Calculated properties

With hybrid DFT (HSE06), we obtain for Ra2DyNbO6 (space group Fm-3m) (remark: without spin-orbit coupling) an assured electron density-of-states effective mass (HSE06) of 2.76 m_e and a minimum vertical separation between the two lowest conduction bands near the CBM (HSE06, up to 5 eV) of 0.00 eV.